DFT results

r²SCAN run on ordered Na0.5Li0.5YO2 (No. 5) finished: hydrostatic piezoelectric coefficient d_h = 5.9 pC/N, minimum principal strain per unit electric field along the polar axis = -1.3 pC/N, maximum shear piezoelectric coefficient = 45.2 pC/N, max. thickness-shear k² = 27.5 %
r²SCAN run on Ti3Ni5P4 (No. 6) finished: ρ = 6.47 g/cc, energy relative to competing phases = 7 meV/atom, energy of cohesion = 5.21 eV atom⁻¹, electronic density of states at the Fermi level N(E_F) = 0.46 per eV per atom